the study of doping limits (r2SCAN+rVV10, against HSE06's band edges) predicts that LiHfPtGa (F-43m) has a p-type doping limit relative to the valence band maximum of -0.42 eV and a depth of the n-type pinning level below the bottom of the conduction band of 0.84 eV.

r2SCAN predicts that the CaPd2B (10-11) surface (P6_222, no. 180) has a surface formation energy of 1.27 J/m^2.

r2SCAN+U gives Mn2In2O7 (Fd-3m, no. 227) a net spin moment of 0.55 μB per atom.

r2SCAN predicts that the Nb2Co2AlSb (001) surface (P-4m2, no. 115) (spin-restricted) (remark: may be polar) has a surface formation energy of 2.40 J/m^2.